At the HSE06 level, a vacancy of Hf in HfO2 [Pca21] (net spin 1 μB at charge -1 and 0 μB at charge -2) (remark: such values missed their lab check) shows a Franck–Condon relaxation energy in charge state -1 after a vertical transition from charge state -2 of 1.45 eV, a S (q = -1, from the q = -2 geometry) of 37, an effective phonon energy at charge -1, -1/-2 configuration coordinate of 35 meV, a Franck–Condon relaxation energy in charge state -2 after a vertical transition from charge state -1 of 1.61 eV, a S (q = -2, from the q = -1 geometry) of 39 and an effective phonon energy at charge -2, -1/-2 configuration coordinate of 37 meV.

According to r2SCAN, substitutional Cl in diamond cubic silicon (net spin moment: 0 μB for charge +1, 1 μB for charge 0) (remark: the spin is unsure; may be a broken-symmetry spin state; such values missed their lab check) has a Franck–Condon relaxation energy in charge state +1 after a vertical transition from charge state 0 of 0.11 eV, a S (q = +1, from the q = 0 geometry) of 7.6, an effective phonon energy at charge +1, +1/0 configuration coordinate of 15 meV, a Franck–Condon relaxation energy in charge state 0 after a vertical transition from charge state +1 of 0.09 eV, a S (q = 0, from the q = +1 geometry) of 4.8 and an effective phonon energy at charge 0, +1/0 configuration coordinate of 18 meV.